Calculated properties

Task: estimate the PET-OMAD-S (machine-learned potential) result for BiAgBa (space group P63/mmc).
Answer: E_f -0.65 eV/atom

Task: estimate the PBE+D3(BJ) result for ordered Sr0.5Ca0.5H2 (space group P4/nmm) (superlattice with 2/2 periodicity).
Answer: E_f -0.57 eV/atom

Task: estimate the r²SCAN result for SnGeSeS (space group Cm) (superlattice with 2/2 periodicity) (remark: doubtful: it includes the strain energy of another functional's geometry).
Answer: E_f -0.27 eV/atom

Q: What does rSCAN give for ordered Hf0.25Zr0.75N (space group Cmmm) (remark: doubtful: it includes the strain energy of another functional's geometry)?
A: The E_f is -2.01 eV/atom.

Q: What does PET-MAD-S 1.6 (machine-learned potential) give for Pb2CSi (space group R3m)?
A: The E_f is 1.06 eV/atom.

Task: estimate the r²SCAN result for tetragonal BaO2 (space group I4/mmm).
Answer: E_f -2.09 eV/atom
In experiments on it, the formation enthalpy is -629.7 kJ/mol (298 K).

Q: What does rSCAN give for SnPbSeTe (space group P4/mmm) (remark: doubtful: it includes the strain energy of another functional's geometry)?
A: The E_f is -0.39 eV/atom.

Task: estimate the PBE result for PtNi2Cu (space group P3m1) (remark: doubtful: it includes the strain energy of another functional's geometry).
Answer: E_f 0.04 eV/atom

Task: estimate the r²SCAN+rVV10 result for NbTiCN (space group P3m1).
Answer: E_f -1.23 eV/atom

Task: estimate the PET-OMAD-S (machine-learned potential) result for WTaCN (space group Pmm2).
Answer: E_f -0.75 eV/atom

Q: What does PBE+D3(BJ) give for Janus SnSSe (space group P3m1)?
A: The E_f is -0.45 eV/atom.

Task: estimate the PET-MAD-S 1.6 (machine-learned potential) result for PtK2S2 (space group Immm).
Answer: E_f -1.15 eV/atom

Task: estimate the PBE result for Sb2TaNbC4 (space group P3m1) (2 + 2 superlattice) (remark: doubtful: it includes the strain energy of another functional's geometry).
Answer: E_f 0.63 eV/atom

Q: What does PBE give for ordered PdGe0.5Si0.5 (space group Pmc21)?
A: The E_f is -0.48 eV/atom.

Task: estimate the LDA result for Cd2Mn2AsPI2 (space group P3m1) (superlattice with 1/1 periodicity) (remark: doubtful: it includes the strain energy of another functional's geometry).
Answer: E_f 0.06 eV/atom

Task: estimate the r²SCAN result for ordered Na0.5Li0.5Te (space group P3m1).
Answer: E_f -0.81 eV/atom

Task: estimate the PET-OMat-S+D3(BJ) (machine-learned potential) result for a two-dimensional structure of WSSe.
Answer: E_f -0.65 eV/atom

Task: estimate the PBE result for Ni2RuPdGe2Si2 (space group Pm) (superlattice with 1/1 periodicity).
Answer: E_f -0.43 eV/atom

Task: estimate the PBEsol result for NiNbZrHfSi4 (space group Pm) (superlattice with 1/1 periodicity) (remark: doubtful: it includes the strain energy of another functional's geometry).
Answer: E_f -0.63 eV/atom

Task: estimate the PBEsol result for Sc2TaNbRu4 (space group P4/nmm) (2 + 2 superlattice).
Answer: E_f -0.56 eV/atom

Task: estimate the LDA result for VWS2Te2 (space group P3m1).
Answer: E_f -0.59 eV/atom

Q: What does MACE-MPA-0 (machine-learned potential) give for NiCoIr2Ru4 (space group Pmmn) (superlattice with 2/2 periodicity)?
A: The E_f is 0.07 eV/atom.

Q: What does PBE+D3(BJ) give for HfZrCl8 (space group P-1) (2 + 2 superlattice)?
A: The E_f is -1.93 eV/atom.

Q: What does PET-OMat-S (machine-learned potential) give for Nb2Ta2TiHfC6 (space group P3m1) (superlattice with 2/2 periodicity)?
A: The E_f is -0.73 eV/atom.